Compound, Space group, Method, Formation energy from the elements [eV/atom], expt.
Li2ZrTe3, C2/m, BEEF-vdW, -0.91, -
NdTmSiO₅, #14, r2SCAN meta-GGA, -3.59, -
δ-molybdenum mononitride, #186, r²SCAN+rVV10, -0.59, "MoN (phase not stated): formation enthalpy = -70 kJ/mol, or -0.363 eV/atom"
Gd₄RuP₃, #221, r2SCAN meta-GGA, -1.15, -
TlHf2ZrS6, C2/m, r2SCAN meta-GGA, -1.65, -
InTeBr, #14, r²SCAN+rVV10, -0.69, -
KH₄F₅, #121, r²SCAN+rVV10, -2.00, -
Y₂ThCu₄, #44, r2SCAN meta-GGA, -0.19, -